Calculated properties

Calculations on the B–Te complex (B_{Si}–Te_{Si}) in diamond cubic Si in Fd-3m (charge +1, atom: B with 3 Si at 2.08 Å and 1 Te at 2.40 Å, part of the defect) with PBEsol ΔSCF on r2SCAN geometries (remark: such values missed their lab check, which had only other elements; one k-point can split like atoms by about 0.3 eV) yield a B 1s XPS chemical shift vs. B on the Si site (q = -1) of 1.40 eV.